Simulation summary

We ran DFT (PBEsol) on Au/Ta(110) (single adatom, 1.5% biaxial compression) (remark: the same calculation in r2SCAN+rVV10 missed its lab check on metal adatoms) and found that its E_ads (vs. isolated atom, negative = bound) is -4.588 eV.

We ran DFT (PBEsol) on a single V atom adsorbed on Ru(10-10) (remark: the same calculation in r2SCAN+rVV10 missed its lab check on metal adatoms) and found that its E_ads (vs. isolated atom, negative = bound) is -6.084 eV.

We ran RPBE on a single S adatom on Ag(100) (remark: not checked against measurements) and found that its E_ads (vs. isolated atom, negative = bound) is -3.599 eV.

We ran RPBE on a single Nb atom adsorbed on Mg(0001) (remark: the same calculation in r2SCAN+rVV10 missed its lab check on metal adatoms) and found that its E_ads (vs. isolated atom, negative = bound) is -2.418 eV.